| Compound | Space group | Case | Functional | Remark | Substitution energy E_sub [eV] |
|---|---|---|---|---|---|
| TiMo2TaSi4 | Pmm2 | W substituting for Mo (next to 2 Mo, 6 Si and 4 Ta), 1 in 8 | SCAN | doubtful: it includes the strain energy of another functional's geometry | 0.45 |
| rhombohedral Hf7C3 | #166 | zirconium on the hafnium site (site 4 of 4), substituted fraction x = 1/28 | DFT-r2SCAN | - | 0.05 |